compound	symmetry	theory	result
MgTe6O13	No. 148	DFT-r2SCAN	tellurium 5s occupation number per atom 1.4; occupied Te 5s band center relative to the valence band maximum -8.16 eV; tellurium 5p occupation number per atom 1.9; occupied Te 5p band center relative to the valence band maximum -4.38 eV; oxygen 2p occupation number per atom 5.0; occupied O 2p band center relative to the valence band maximum -2.83 eV
LaMg4Pd2	No. 136	DFT-r2SCAN	Drude plasma energy ħΩ_p 4.01 eV; root-mean-square Fermi velocity 4.95 ×10⁵ m/s; product of electrical resistivity ρ and carrier mean free path λ 16.4 ×10⁻¹⁶ Ω m²; ħω_p,min 3.52 eV; maximum plasma energy ħω_p 4.84 eV; electrical resistivity times electron mean free path (ρ·λ) for transport along the best axis 11.7 ×10⁻¹⁶ Ω m²
La2Pd6GaSi	No. 59	DFT-r2SCAN	calculated electronic band gap 0.00 eV
C7H10FO7PS	P-1	r2SCAN+rVV10	n-type DOS effective mass 13 m₀; N_c at room temperature 1.2e+21 cm^-3; energy difference between the first and second conduction bands 0.01 eV; effective hole mass 22 m₀; hole density-of-states effective mass 14 m₀; 300 K effective density of valence-band states N_V 1.3e+21 cm^-3